Ca2Ru2Ga intermetallic [Immm, orthorhombic] by r2SCAN meta-GGA → CIE 1976 lightness 78, color coordinate a* -2, CIELAB b* 4, C* 4
TlNaGeF6 [P312, trigonal] by r2SCAN meta-GGA → CBM effective mass 0.66 mₑ
FrTaN2 [I-42d] by r2SCAN meta-GGA → CBM effective mass 0.54 mₑ
calcium yttrium selenide Ca6YSe8 [Fm-3m, cubic] by r2SCAN+rVV10 → zz component of the Ca electric-field-gradient tensor in its principal axis system -0.21 ×10²¹ V/m², η of the EFG at Ca 0.13, absolute value of the nuclear quadrupole coupling constant of calcium 0.203 MHz, position of the highest-frequency peak in the calcium NQR spectrum 0.043 MHz, zz component of the Y electric-field-gradient tensor in its principal axis system 0.00 ×10²¹ V/m²
PdAsSe3 [P21/m] by r2SCAN+rVV10 → partial DOS of Pd 4d states at EF per eV and Pd atom 0.95, partial DOS of As 4s states at EF per eV and As atom 0.11, partial DOS of As 4p states at EF per eV and As atom 0.30, partial DOS of Se 4p states at EF per eV and Se atom 0.71
Na2TlOsBr8 [P2/m] by r2SCAN+rVV10 → zz component of the Na electric-field-gradient tensor in its principal axis system 0.53 ×10²¹ V/m², η of the EFG at Na 0.37, absolute value of the nuclear quadrupole coupling constant of sodium 1.32 MHz, position of the highest-frequency peak in the sodium NQR spectrum 0.677 MHz, zz component of the Tl electric-field-gradient tensor in its principal axis system 20.8 ×10²¹ V/m², η of the EFG at Tl 0.54
FePt4Au intermetallic [P4/mmm, tetragonal] by r2SCAN meta-GGA → magnitude of the spin contribution to the iron magnetic moment in the presence of SOC 3.34 μB, total spin mag. moment incl. SO coupling 3.98 μB per formula unit
calcium cobalt rhodium arsenide CaCoRhAs2 [I-4m2, tetragonal] by r2SCAN meta-GGA → zz component of the Ca electric-field-gradient tensor in its principal axis system -0.87 ×10²¹ V/m², η of the EFG at Ca 0.09, absolute value of the nuclear quadrupole coupling constant of calcium 0.858 MHz, position of the highest-frequency peak in the calcium NQR spectrum 0.184 MHz, zz component of the Co electric-field-gradient tensor in its principal axis system -0.39 ×10²¹ V/m², η of the EFG at Co 0.06
Ti2TaRh [P4/mmm] by r2SCAN meta-GGA → average Bader volume per Ti atom 10.5 Å^3, average Bader volume per Ta atom 22.0 Å^3, average Bader volume per Rh atom 20.9 Å^3
barium strontium hafnium oxide BaSrHf2O6 [I-42m, tetragonal] by r2SCAN meta-GGA → zz component of the Ba electric-field-gradient tensor in its principal axis system -5.31 ×10²¹ V/m², η of the EFG at Ba 0.00, absolute value of the nuclear quadrupole coupling constant of barium 30.3 MHz, position of the highest-frequency peak in the barium NQR spectrum 15.2 MHz, zz component of the Sr electric-field-gradient tensor in its principal axis system -4.10 ×10²¹ V/m², η of the EFG at Sr 0.00
lithium praseodymium antimonide Li3PrSb2 [P-3m1, trigonal] by r2SCAN meta-GGA → DOS(EF) 0.016 per eV per atom
ZrVAl6 intermetallic [P4/mmm, tetragonal] by r2SCAN meta-GGA → E_f -0.40 eV per atom